Simulation summary

With PBEsol + Kubo-Greenwood, we obtain for randomly placed Rh atoms on Al sites in RhAl in Pm-3m (11.8 per 100 lattice sites, or 24% of the Al sites, atoms at rest, averaged over directions) (remark: not checked against measurements; a cell changed shape, which a film might not allow) a residual resistivity of 159 μΩ cm and a residual resistivity per defect concentration of 13 μΩ cm per % of sites.